r2SCAN predicts that Na_{Zr} in ZrPtPd2 (P4/mmm) (1 out of 8) (remark: doubtful: the average over energy may be far from the value at the Fermi level itself, and can even change the other way) has an electronic density of states near the Fermi level (within about 0.4 eV) of 0.306 states/eV per atom.
r2SCAN predicts that Zn_{Nb} in CrB-type NbB (1 out of 14) has an electronic density of states near the Fermi level (within about 0.4 eV) of 0.258 states/eV per atom.
r2SCAN gives P_{N} (site 2 of 2) in Nb8CN3 (P-3m1) (1 out of 12) an electronic density of states near the Fermi level (within about 0.4 eV) of 0.431 states/eV per atom.
PBEsol gives Cs_{K} in K2HfNbO6 (Fm-3m) (1 out of 8) an electronic density of states near the Fermi level (within about 0.4 eV) of 0.530 states/eV per atom.
HSE06 gives Y6PtZn5 (Cmmm) an electronic density of states near the Fermi level (within about 0.4 eV) of 0.533 states/eV per atom.
PBEsol gives As substituting for N (next to 3 Sc and 3 Zr) in Sc3Zr5N8 (R-3m) (1 in 16) an electronic density of states near the Fermi level (within about 0.4 eV) of 0.274 states/eV per atom.
HSE06 gives a neutral vanadium antisite on the Mn site in V6MnRu (Amm2) (periodic cell with 32 atoms) an electronic density of states near the Fermi level (within about 0.4 eV) of 0.730 states/eV per atom.
HSE06 predicts that V_{Au}^{0} in PtPdAuBi (F-43m) (periodic cell with 32 atoms) has an electronic density of states near the Fermi level (within about 0.4 eV) of 0.284 states/eV per atom.
PBEsol predicts that YGa (Cmcm) has an electronic density of states near the Fermi level (within about 0.4 eV) of 0.827 states/eV per atom.
PBEsol gives Sc3Pt2Al (Immm) an electronic density of states near the Fermi level (within about 0.4 eV) of 0.625 states/eV per atom.
r2SCAN predicts that Y2Ga3Al3 (Pmmm) has an electronic density of states near the Fermi level (within about 0.4 eV) of 0.329 states/eV per atom.
BEEF-vdW gives Cu_{Zn} in Mg5AgZn2 (Fmmm) (1 out of 8) an electronic density of states near the Fermi level (within about 0.4 eV) of 0.335 states/eV per atom.
r²SCAN+SOC predicts that Y4Ir7Ge6 (Im-3m) has an electronic density of states near the Fermi level (within about 0.4 eV) of 0.364 states/eV per atom.
r2SCAN gives Pb_{In} (8-fold site) in In (P63/m) (1 out of 24) (remark: doubtful: the cells may differ in a second way, such as a distortion that only some of them made, so their differences needn't come from the stated change) an electronic density of states near the Fermi level (within about 0.4 eV) of 0.433 states/eV per atom.
r2SCAN gives LaTa2Ru3 (P4/mmm) an electronic density of states near the Fermi level (within about 0.4 eV) of 0.555 states/eV per atom.
r2SCAN gives Au4AlP10 (R3m) an electronic density of states near the Fermi level (within about 0.4 eV) of 0.213 states/eV per atom.